Simulation summary

We ran rVV10 on BN [Fmm2] (+4.5% shear strain between [001] and [100]) and found that its elastic strain energy is 19.49 meV atom⁻¹ and its shearing stress (τ) is 15.16 GPa.

We ran r²SCAN on ZnBeTe$_{2}$ [#160] (-1.2% biaxial strain in the (0001) plane) and found that its unit cell dimension a is 4.116 Å, its lattice parameter c is 20.58 Å, its mass density is 5.439 g/cm^3, its mean NN distance is 2.493 Å, its minimum first-shell distance around Te is 2.444 Å and its maximum first-shell bond length around tellurium is 2.628 Å.